{"compound": "gaseous triethoxyborane (B(OEt)3)", "system": "O atom (bonded to B and C; one of 3 alike), isolated molecule", "method": "r²SCAN+rVV10", "bond length O-B [Å]": 1.37, "bond length O-C [Å]": 1.43}
{"compound": "α-cristobalite SiO2(101) slab with single (Q3) silanols at a coverage of 4.9 nm⁻²", "system": "O atom (in C6H19BHfN3O2; bonded to B and Hf; accepting an H bond from O) of the adsorbed product of the step B-O-H* + Hf(NMe2)4 → B-O-Hf(NMe2)3* + HNMe2 (earlier: BCl3 binds at O-H and loses Cl as HCl, then H2O replaces the grafted group's Cl with OH, releasing HCl (twice)), coverage 0.61 per nm²", "method": "r²SCAN+rVV10", "remark": "the product may have lower forms", "bond length O-B [Å]": 1.35, "bond length O-Hf [Å]": 2.06, "hydrogen-bond length from H to its acceptor (accepted from O) [Å]": 1.69, "height above the adsorbate-free surface's top heavy atom [Å]": 0.9}